Computed values

Calculations on AgCuAlInS4 (I-4) with r²SCAN yield an elastic constant C33 of 91.23 GPa, an elastic constant C44 of 32.22 GPa, a Poisson's ratio (Hill average) of 0.352, a longitudinal speed of sound in a polycrystal of 4.961 km/s, a transverse speed of sound in a polycrystal of 2.372 km/s and an elastic Debye temperature of 287.3 K.

With HSE06, we obtain for Ga7P2As3Sb2 (Cm) a theoretical smallest direct gap of 0.940 eV.

With PET-OMAD-S (machine-learned potential), we obtain for Pt3O8 (R-3) (+2% biaxial strain in the (0001) plane) a volume of 10.8 Å³/atom.

Calculations on VNi (P4/mmm) with PBEsol yield a bulk modulus of 227 GPa.

Calculations on Ni4BiSn2Sb (I4/mmm) with PBEsol yield a density of states within about 0.2 eV of the Fermi level of 0.648 states/eV per atom.

Calculations on Ba2MnSeO6 (P4/mmm) (on the lattice of Ba2MnTeO6) with r²SCAN yield a mean distance to the nearest neighbour of 2.167 Å and a mean distance from the Se site to its 6 nearest neighbours of 1.994 Å.

Calculations on CuBC4N4 (P-43m) with RS-DDH yield a theoretical smallest direct gap of 6.231 eV.

With r2SCAN+rVV10, we obtain for Tl2Sc2Bi2S (I4/mmm) a formation energy of -0.79 eV/atom.